Simulation summary

orthorhombic rhodium monosilicide (Pnma), V_Si–Cl complex | RPBE on rescaled r²SCAN geometries (remark: not checked against measurements) | log10 of the vacancies per host atom needed to trap half of the Cl (100 °C) -62.4 | log10 of the vacancies per host atom needed to trap half of the Cl (400 °C) -34.8 | log10 of the vacancies per host atom needed to trap half of the Cl (800 °C) -21.9